[DFT (r2SCAN)] alpha-quartz SiO2 (P3_221, trigonal), Al_Si center, charge -1, atom: O with 1 Si at 1.58 Å and 1 Al at 1.73 Å, 1.7 Å from the defect: Bader charge of O (ground state) = -1.61 e, change in the Bader charge of O (from the perfect crystal) = 0.01 e